Q: What does r²SCAN give for Na5P3O10 (C2/c)?
A: The average Bader volume per Na atom is 8.7 Å^3, the average Bader volume per P atom is 2.9 Å^3 and the average Bader volume per O atom is 17.7 Å^3.